First-principles data

Compound, Symmetry, Case, Functional, Adsorption energy of CO by HSE06 [eV]
Mg2HfTe4, Cmmm, "(010) surface, slab: large", the study of adsorption in HSE06 (starting from r2SCAN+rVV10's structures), -0.71
PtAlTe, P21/c, "(100) surface, slab: large", the study of adsorption in HSE06 (starting from r2SCAN+rVV10's structures), -0.98